Relaxed structures from a DFT study of the ligand transfer F* + AlCl(CH3)2 → Cl* + AlF(CH3)2, which hands Cl to a top Al atom (originally bonded to 2 O and 2 F) on fluorinated α-Al2O3(0001), with 10.2 F per nm²

They can include metastable forms and reference structures, such as a clean host or a free molecule. Learned potentials proposed many of the starting structures, and made any amorphous part.

A slab (Al57C2ClF28H6O70), relaxed in r2SCAN+rVV10 with the first 42 atoms held:
164
Lattice="12.5758 0 0 -6.2879 10.891 0 0 0 30" pbc="T T F"
F 8.126 1.446 6.001
F 3.639 3.002 6.001
F -0.848 4.56 6
F 7.23 6.113 6.001
F 2.74 7.672 6
F -1.755 9.225 6
F 6.331 10.783 6
Al 0.031 0.167 7.603
Al 8.114 1.724 7.604
Al 3.624 3.28 7.603
Al -0.867 4.836 7.604
Al 7.217 6.391 7.604
Al 2.726 7.947 7.604
Al -1.766 9.503 7.603
F 8.436 0.029 8.319
F 3.944 1.584 8.319
F -0.547 3.14 8.318
F 7.538 4.697 8.318
F 3.046 6.253 8.318
F -1.445 7.808 8.318
F 6.639 9.364 8.318
O 11.106 0.622 8.385
O 1.325 1.072 8.357
O 6.614 2.178 8.385
O 9.409 2.628 8.357
O 2.123 3.734 8.385
O 4.918 4.184 8.357
O -2.368 5.29 8.385
O 0.427 5.74 8.357
O 5.716 6.846 8.385
O -4.065 7.295 8.357
O 1.225 8.402 8.385
O 4.02 8.852 8.357
O -3.267 9.957 8.384
O -0.472 10.407 8.357
Al 5.508 1.033 9.221
Al 1.017 2.589 9.221
Al 9.102 4.145 9.221
Al 4.61 5.701 9.221
Al 0.118 7.257 9.221
Al -4.372 8.813 9.221
Al 3.712 10.369 9.221
Al 2.662 0.47 9.542
Al 10.747 2.025 9.542
Al 6.255 3.581 9.544
Al 1.764 5.137 9.543
Al -2.727 6.694 9.542
Al 5.358 8.25 9.543
Al 0.865 9.805 9.544
O 4.29 0.111 10.466
O 6.813 0.526 10.487
O 9.61 0.901 10.467
O -0.204 1.668 10.464
O 2.322 2.083 10.486
O 5.118 2.456 10.469
O 7.882 3.222 10.468
O 10.406 3.638 10.488
O 0.627 4.013 10.468
O 3.391 4.777 10.469
O 5.915 5.193 10.487
O 8.713 5.567 10.467
O -1.1 6.333 10.468
O 1.424 6.749 10.489
O 4.22 7.123 10.467
O 6.985 7.888 10.466
O -3.066 8.303 10.485
O -0.271 8.679 10.467
O 2.492 9.445 10.468
O 5.015 9.863 10.485
O -4.762 10.235 10.463
Al 0.015 0.011 11.295
Al 8.098 1.565 11.295
Al 3.607 3.119 11.298
Al -0.884 4.677 11.296
Al 7.202 6.234 11.294
Al 2.71 7.79 11.295
Al -1.784 9.346 11.295
Al 5.37 1.03 11.825
Al 0.885 2.586 11.819
Al 8.97 4.142 11.821
Al 4.477 5.697 11.82
Al -0.014 7.254 11.82
Al -4.504 8.812 11.823
Al 3.582 10.367 11.82
O 11.154 0.515 12.632
O 1.1 0.936 12.638
O 6.661 2.071 12.629
O 2.17 3.627 12.63
O 7.456 4.809 12.648
O -2.319 5.183 12.628
O 5.762 6.739 12.628
O 1.273 8.293 12.63
O 3.797 8.709 12.65
O 6.552 9.476 12.631
O -3.209 9.848 12.617
O -0.69 10.264 12.648
O 8.358 0.14 12.653
O 3.858 1.69 12.657
O 9.187 2.486 12.652
O -0.625 3.252 12.652
O 4.695 4.04 12.651
O 0.205 5.597 12.653
O 2.968 6.362 12.654
O 8.289 7.156 12.653
O -1.522 7.917 12.655
Al 2.709 0.552 13.599
Al 10.818 2.122 13.579
Al 6.322 3.683 13.576
Al 1.831 5.235 13.58
Al -2.66 6.796 13.583
Al 5.429 8.359 13.57
Al 0.932 9.906 13.577
Al 12.48 0 13.892
Al 7.969 1.564 13.888
Al 3.474 3.109 13.89
Al -1.015 4.672 13.889
Al 7.066 6.236 13.887
Al 2.58 7.785 13.89
Al -1.916 9.347 13.886
O 6.861 0.424 14.733
O 2.368 1.978 14.742
O 10.454 3.531 14.736
O 5.964 5.091 14.735
O 1.472 6.643 14.739
O -3.008 8.211 14.744
O 5.066 9.758 14.731
F -4.813 10.349 14.716
F 9.53 1.012 14.816
O -0.423 1.518 14.764
F 5.045 2.566 14.808
O 7.661 3.08 14.762
F 0.55 4.122 14.811
O 3.171 4.629 14.764
F 8.642 5.673 14.78
O -1.321 6.186 14.766
F 4.139 7.235 14.813
O 6.755 7.761 14.755
F -0.344 8.794 14.804
O 2.271 9.3 14.762
O -2.21 10.86 14.761
Al 5.364 0.868 15.528
Al 0.867 2.425 15.517
Al 8.953 3.991 15.51
Al 4.461 5.542 15.51
Al -0.031 7.102 15.508
Al 3.566 10.208 15.507
Al -4.493 8.501 15.633
F 8.246 7.262 16.934
F -4.627 9.561 17.03
F 0.852 2.684 17.127
F 8.938 4.234 17.123
F 4.455 5.806 17.12
F -0.058 7.376 17.117
F 3.569 10.432 17.123
Cl 5.342 1.121 17.579
H 5.525 8.155 18.371
Al -4.503 8.3 18.446
H -1.985 8.735 18.538
C 6.292 8.083 19.148
C -2.771 8.509 19.264
H 6.16 7.107 19.622
H -2.463 7.593 19.777
H 6.054 8.838 19.902
H -2.763 9.308 20.009

A slab (Al57C2ClF28H6O70), relaxed in r2SCAN+rVV10 with the first 42 atoms held:
164
Lattice="12.5758 0 0 -6.2879 10.891 0 0 0 30" pbc="T T F"
F 8.126 1.446 6.001
F 3.639 3.002 6.001
F -0.848 4.56 6
F 7.23 6.113 6.001
F 2.74 7.672 6
F -1.755 9.225 6
F 6.331 10.783 6
Al 0.031 0.167 7.603
Al 8.114 1.724 7.604
Al 3.624 3.28 7.603
Al -0.867 4.836 7.604
Al 7.217 6.391 7.604
Al 2.726 7.947 7.604
Al -1.766 9.503 7.603
F 8.436 0.029 8.319
F 3.944 1.584 8.319
F -0.547 3.14 8.318
F 7.538 4.697 8.318
F 3.046 6.253 8.318
F -1.445 7.808 8.318
F 6.639 9.364 8.318
O 11.106 0.622 8.385
O 1.325 1.072 8.357
O 6.614 2.178 8.385
O 9.409 2.628 8.357
O 2.123 3.734 8.385
O 4.918 4.184 8.357
O -2.368 5.29 8.385
O 0.427 5.74 8.357
O 5.716 6.846 8.385
O -4.065 7.295 8.357
O 1.225 8.402 8.385
O 4.02 8.852 8.357
O -3.267 9.957 8.384
O -0.472 10.407 8.357
Al 5.508 1.033 9.221
Al 1.017 2.589 9.221
Al 9.102 4.145 9.221
Al 4.61 5.701 9.221
Al 0.118 7.257 9.221
Al -4.372 8.813 9.221
Al 3.712 10.369 9.221
Al 2.664 0.471 9.54
Al 10.748 2.029 9.542
Al 6.258 3.584 9.543
Al 1.761 5.136 9.545
Al -2.729 6.692 9.546
Al 5.359 8.248 9.541
Al 0.864 9.803 9.543
O 4.291 0.111 10.464
O 6.816 0.526 10.488
O 9.612 0.898 10.469
O -0.203 1.665 10.47
O 2.322 2.082 10.486
O 5.122 2.456 10.466
O 7.883 3.22 10.467
O 10.408 3.634 10.489
O 0.624 4.01 10.471
O 3.392 4.778 10.468
O 5.916 5.196 10.487
O 8.713 5.565 10.467
O -1.102 6.333 10.469
O 1.423 6.747 10.487
O 4.221 7.125 10.47
O 6.979 7.895 10.46
O -3.066 8.309 10.479
O -0.27 8.678 10.47
O 2.493 9.443 10.471
O 5.014 9.862 10.491
O -4.763 10.238 10.465
Al 0.016 0.011 11.291
Al 8.103 1.569 11.288
Al 3.612 3.123 11.291
Al -0.89 4.68 11.311
Al 7.205 6.239 11.303
Al 2.707 7.782 11.291
Al -1.785 9.342 11.293
Al 5.378 1.033 11.815
Al 0.885 2.591 11.818
Al 8.968 4.144 11.834
Al 4.487 5.693 11.823
Al -0.03 7.248 11.829
Al -4.504 8.811 11.812
Al 3.581 10.362 11.815
O 11.155 0.509 12.639
O 1.103 0.933 12.648
O 3.869 1.698 12.64
O 6.663 2.071 12.634
O 2.173 3.627 12.626
O 7.454 4.801 12.644
O -2.311 5.169 12.631
O 5.766 6.733 12.635
O 8.281 7.176 12.617
O 1.271 8.289 12.631
O 6.558 9.479 12.65
O -3.219 9.856 12.618
O -0.693 10.265 12.642
O 8.354 0.128 12.653
O 9.187 2.478 12.653
O -0.623 3.246 12.665
O 4.702 4.041 12.653
O 0.203 5.596 12.653
O 2.968 6.36 12.651
O -1.539 7.912 12.661
O 3.798 8.713 12.664
Al 2.737 0.572 13.566
Al 10.822 2.126 13.575
Al 6.348 3.689 13.606
Al 1.82 5.232 13.576
Al -2.703 6.774 13.628
Al 5.439 8.334 13.57
Al 0.917 9.895 13.567
Al 12.48 0.004 13.884
Al 7.956 1.561 13.872
Al 3.489 3.125 13.876
Al -1.052 4.668 13.92
Al 7.105 6.222 13.909
Al 2.58 7.769 13.881
Al -1.919 9.336 13.879
O 6.868 0.408 14.742
O 2.383 1.977 14.72
O 5.969 5.088 14.743
F 8.669 5.799 14.673
O 1.476 6.641 14.738
O -2.209 10.863 14.741
F 9.55 0.969 14.76
O -0.413 1.505 14.78
F 5.056 2.567 14.788
O 7.682 3.047 14.801
O 10.46 3.494 14.778
F 0.553 4.125 14.798
O 3.172 4.631 14.761
O -1.308 6.194 14.776
F 4.144 7.238 14.808
O 6.758 7.753 14.759
O -3.015 8.23 14.751
F -0.338 8.8 14.788
O 2.263 9.279 14.78
O 5.083 9.75 14.755
F -4.831 10.349 14.798
Al 3.562 10.207 15.419
Al 5.358 0.874 15.509
Al 0.889 2.439 15.491
Al 4.466 5.539 15.509
Al -0.025 7.108 15.508
Al -4.523 8.644 15.522
Al 9.022 3.624 15.817
F 9.243 2.236 16.945
F 8.856 4.787 16.968
F 0.923 2.747 17.092
F 4.424 5.828 17.115
F -0.001 7.446 17.105
F -4.598 8.97 17.12
F 3.49 10.579 17.077
Cl 5.264 1.209 17.546
H -0.347 0.896 18.279
Al 9.664 1.131 18.325
C 11.48 1.38 18.911
H -0.798 2.427 18.989
H 1.182 10.887 19.03
C 8.13 0.766 19.431
H 7.515 1.653 19.6
H 11.587 0.944 19.909
H 8.47 0.422 20.412
